HfSiC2 (space group P3m1) by GGA-PBEsol → low-frequency dielectric constant 18.0